Task: estimate the r2SCAN+D3(BJ)-ATM+SOC result for substitutional Ge on the Al site (Ge_{Al}) in Al2Sc9Zr (P4/mmm) (on 1 of 4 sublattice sites).
Answer: mean density of states in a window of roughly ±0.4 eV centred on E_F 1.264 states/eV per atom

Task: estimate the DFT-r2SCAN result for Ag5InSn (P4/mmm).
Answer: mean density of states in a window of roughly ±0.4 eV centred on E_F 0.361 states/eV per atom

Task: estimate the r2SCAN+SOC result for substitutional Pt on the Pd site (Pt_{Pd}) in Ag5Au3PdSn3 (P3m1) (on 1 of 4 sublattice sites).
Answer: mean density of states in a window of roughly ±0.4 eV centred on E_F 0.327 states/eV per atom

Q: What does DFT-PBEsol give for Ta substituting for Nb (15-fold site) in Nb5AlSn2 (C2/c) (1 in 20) (remark: doubtful: the k-mesh, or the interpolation on it, may be too coarse)?
A: The mean density of states in a window of roughly ±0.4 eV centred on E_F is 0.623 states/eV per atom.